Compound; Space group; System; Functional; Remark; Result; experimental value
rhombohedral HgMg4S2Se3; R3m, #160; under +2.4% shear between [11-20] and [0001]; M06-SX; -; computed direct band gap 1.896 eV; -
rhombohedral ordered AlAs0.4Sb0.6; R3m, #160; -; GW (G0W0@r2SCAN); -; computed direct band gap 1.383 eV; -
rhombohedral In2Zn2MgO6; R3m, #160; +1% biaxial strain parallel to (11-20); HISS; -; computed direct band gap 3.486 eV; -
In2Al2NP3; Pmm2; -1.5% uniaxial strain along [010]; HISS; -; "computed direct band gap 1.307 eV; E(ε) − E(0) 2.143 meV atom⁻¹; uniaxial tensile stress (negative in compression) -2.351 GPa"; -
cubic Be4Se3O; P-43m, #215; [110] axis strained by +2%, remaining dimensions unchanged; HSE06; -; computed direct band gap 2.567 eV; -
zinc-blende GaSb; F-43m; +2% biaxial strain in the (001) plane, other dimensions held; r2SCAN+D4; doubtful: the gap is so narrow that the bands may be crossed or inverted; computed direct band gap 0.108 eV; unstrained GaSb (sphalerite, F-43m): band gap 0.7 eV
rhombohedral Ga7P4Sb3; R3m, #160; -; Hartree-Fock+SOC; -; computed direct band gap 5.094 eV; -
ZnTe; F-43m; -; CAM-B3LYP; -; computed direct band gap 4.742 eV; band gap 2.2 eV (cubic, 298 K)